DFT results

dried amorphous SiO2, with strained, exposed Si and 1.4 free OH per nm², C atom (bonded to H and 2 C; one of 5 alike) of intact adsorbed SiPh(OMe)3, coverage 0.69 per nm² | HSE06 ΔSCF on r2SCAN+rVV10 geometries (remark: not checked against measurements; one small patch, and a learned potential made the glass; the surface is metastable, as it has a lower form; at best metastable, as a reacted form is lower) | core-level C 1s binding-energy shift (relative to C bonded to H and 2 C in gaseous SiPh(OMe)3, a mean over 5 such atoms): 0.75 eV
monoclinic hafnia (P21/c, #14), defect pair of C replacing O and Zr replacing Hf, charge +1, spin 1/2, on the O site with 3 Hf at a mean 2.08 Å, about C1 symmetry, nucleus: C with 1 O at 1.45 Å, 1 Zr at 2.14 Å and 1 Hf at 2.21 Å, part of the defect and with the most spin | hybrid DFT (HSE06) | isotropic ¹³C hyperfine coupling a: 92.7 MHz | axial ¹³C hyperfine coupling b (A∥ = a + 2b): 63.4 MHz | net spin on the atom (in its Voronoi cell): 0.715 electrons | net s spin on the atom (in its PAW sphere): 0.025 electrons | net p spin on the atom (in its PAW sphere): 0.345 electrons